{"formula": "tetragonal NiFe4Mn4", "sg": "No. 139", "xc": "MACE-MPA-0 (machine-learned potential)", "bulk modulus B0 [GPa]": 90}
{"formula": "Lu4SbSe3", "sg": "I4/mmm", "xc": "MACE-MPA-0 (machine-learned potential)", "bulk modulus B0 [GPa]": 78}